Compound  Symmetry  System  Method  Remark  Enthalpy of formation [eV per atom]
W4Se2STe5  No. 8  -  r²SCAN+rVV10  -  -0.30
Ga4TeSe2S  No. 6  -  r²SCAN+D3(BJ)  -  -0.63
Hf3TiS2Se6  No. 5  freestanding sheet, 1-layer slab  PET-OMAD-S+D3(BJ) (machine-learned potential)  -  -1.18
InGa2As2Sb  Imm2  -  DFT-PBEsol  -  -0.19
AgGeSiP3  No. 8  -  MS-B86bl  doubtful: it includes the strain energy of another functional's geometry  -0.04
LiTiTe2  No. 164  -  DFT-PBEsol  -  -0.85
InAlN2  Pna21  -  PET-OMat-S (machine-learned potential)  -  -0.70
Ti3Rh4Au  No. 166  -  DFT-r2SCAN  -  -0.76